r2SCAN+rVV10 gives PdRhTe4 (space group P2/m) a Vzz at the Pd nucleus of 2.91 ×10²¹ V/m², an EFG asymmetry parameter η at the Pd site of 0.65, a magnitude of the Pd quadrupole coupling constant of 46.4 MHz, a highest nuclear quadrupole resonance frequency of palladium of 13.0 MHz, a Vzz at the Rh nucleus of 2.82 ×10²¹ V/m² and an EFG asymmetry parameter η at the Rh site of 0.11.